First-principles data

Formula  System  Method  Remark  Transition-state Mo–O bond length for the bond being broken [Å]  Imaginary frequency of the transition state (magnitude, rigid slab) [cm⁻¹]  Bader charge on the adsorbate in the transition state (net) [e]  ZPE correction to the forward barrier [eV]
reaction MoO2(acac)2* → MoO2(acac)* + acac* on Mo(110) precovered with 24.0 B per nm²  1.75 nm² cell, acac: acetylacetonate  rev-vdW-DF2  the search may have missed a lower arrangement of the layer; the saddle is mainly another motion than the bond's breaking  2.28  68  -0.76  -0.03